DFT results

Calculations on W diffusion along the Σ3 (112)[1-10] symmetric tilt grain boundary in fcc Ir with RPBE (remark: the same calculation in r2SCAN missed its lab check) yield an activation energy including any defect formation (along [1-10]) of 3.27 eV, an activation energy including any defect formation (along [11-1]) of 3.39 eV, an activation energy in the easiest direction minus the bulk's of -1.31 eV and an activation energy in the easiest direction minus the bulk's, plus the segregation energy of -1.36 eV. With PBEsol, we obtain for grain-boundary diffusion of Mg along the (10-12)[1-210] symmetric tilt boundary of hcp Ru (remark: the same calculation in r2SCAN missed its lab check) an activation energy including any defect formation (along [1-210]) of 3.90 eV and an activation energy including any defect formation (along [10-1-1]) of 4.49 eV. With RPBE, we obtain for diffusion of Ar along the Σ11 (113)[1-10] symmetric tilt GB in fcc Rh (remark: the same calculation in r2SCAN missed its lab check) an activation energy including any defect formation (along [1-10]) of 2.35 eV, an activation energy including any defect formation (along [33-2]) of 2.76 eV, an activation energy in the easiest direction minus the bulk's of -0.20 eV and an activation energy in the easiest direction minus the bulk's, plus the segregation energy of -1.26 eV.